Simulation summary

amorphous Si3N4 surface with 4.3 NH2 nm⁻² and 4.3 NH nm⁻², reaction [CH3O3S]* + Ru(tmm)(CO)3 → [CH3O3S]Ru(tmm)(CO)2* + CO (Ru(tmm)(CO)3 = tricarbonyl(trimethylenemethane)ruthenium) at a full inhibitor layer of methanesulfonic acid (bound by MeSO3H + NH2* → CH3SO3* + NH3; 3.4 per nm²), surface cell area 1.16 nm², p = 10 Pa by transition-state theory on ωB97M-V//r2SCAN+rVV10 (remark: not checked against measurements; its edge-sharing tetrahedra may be unusually reactive; one patch of a glass that a learned potential made; the slab has a lower form; with estimated vibrations) -> k_B T² d ln k_des/dT for the gaseous product at 250 °C 0.12 eV, lg(k_des/s⁻¹) for gaseous product desorption, T = 250 °C 12.4